Formula; System; Method; Remark; C 1s core-electron binding energy (CEBE) from the adsorbate-free substrate's vacuum level on a scale anchored to one measured line [eV]
amorphous SiO2 with 4.1 OH groups/nm²; "C atom (in a molecule with no bond to the surface; bonded to 2 H, C and Si) of intact adsorbed Si(nPr)(OMe)3, surface coverage 0.69 nm⁻²"; r2SCAN ΔSCF on r2SCAN+rVV10 geometries; "its lab check passed, but had no case like this; one small patch, and a learned potential made the glass; the surface is metastable, as it has a lower form"; 289.51